{"formula": "SrLu2O4", "sg": "No. 62", "xc": "HSE06", "net moment [μB per atom]": 0.00}
{"formula": "ZnO", "case": "copper at an interstitial site (Cu_i)", "xc": "the study of a defect (r²SCAN, against HSE06's band edges)", "defect's formation energy in mid-gap, under the growth that favours it [eV]": 1.99, "interstitial's formation energy in mid-gap, from its element [eV]": 1.99}